Simulation summary

[HSE06, on the structure from r2SCAN] Ti2SnO6 (#15): HSE06 electronic dielectric constant = 4.95
[HSE06, on the structure from r2SCAN] LiSr2ScB4O10 (#14): HSE06 electronic dielectric constant = 2.89
[HSE06, on the structure from r2SCAN+rVV10] Tl2SeO3 (P-3): HSE06 electronic dielectric constant = 4.33
[HSE06, on the structure from r2SCAN] CuGa2AsSe2 (#119): HSE06 electronic dielectric constant = 8.87